Formula, Space group, Case, Theory, Remark, Substitutional energy [eV]
Ti3Se4, P63/m, "Ir substituting for Ti, 1 in 12", r²SCAN, -, 3.49
Fe2Si, P-62m, "Os substituting for Fe (13-fold site), 1 in 18", GGA-PBEsol, doubtful: it relaxed to a cell whose proportions differ from the given one's by over 8%, 0.57
Mg5VO6, C2/m, "S(O) defect (site 2 of 2), 1 in 18", BEEF-vdW, doubtful: it includes the strain energy of another functional's geometry, 4.55
CaCuBi2, P4/nmm, "Sb substituting for Bi (8-fold site), 1 in 16", PET-OMat-S (machine-learned potential), -, -0.08
Zr2TiSi2, P4/mbm, "Sc substituting for Ti, 1 in 6", PET-OMAD-S (machine-learned potential), -, 0.12
Cd4Hg3SeTe6, P1, "As substituting for Te (site 3 of 6), 1 in 12", r²SCAN, -, 1.34
MgPtIn4, I4/mcm, "Ni(Pt) defect, 1 in 4", GGA-PBEsol, -, 1.26
1T-TiTe2, -, "Sn(Te) defect, 1 in 18", r2SCAN+D3(BJ), -, 1.91
rhombohedral BaTiO3, R3m, "Ca substituting for Ba, 1 in 9", GGA-PBEsol, -, 0.32
Pb5Sn2Se2Te5, Cm, "Al(Sn) defect (next to 3 Se and 3 Te), 1 in 6", optB88-vdW, doubtful: it includes the strain energy of another functional's geometry, 0.41
TiTa2AlC2, P6_3/mmc, "Si(Al) defect, 1 in 8", r2SCAN+SOC, doubtful: it includes the strain energy of another functional's geometry, 0.32
TiZrTaSe6, -, "Sn(Ti) defect in a sheet, 1 in 4", HSE, doubtful: it includes the strain energy of another functional's geometry, 2.88
Na3InCl6, R3, "Hg(Na) defect (site 3 of 3), 1 in 9", GGA-PBEsol, -, 3.65
V3Mo5, P4/mmm, "W(V) defect (site 1 of 2), 1 in 12", r2SCAN+SOC, doubtful: it includes the strain energy of another functional's geometry, 0.26
NaTlS3, Cm, "Cl substituting for S (next to 2 S), 1 in 18", HSE, doubtful: it includes the strain energy of another functional's geometry, -0.25
delafossite ScCuO2, R-3m, "Rh(Sc) defect, 1 in 7", PET-OMAD-S (machine-learned potential), -, 7.38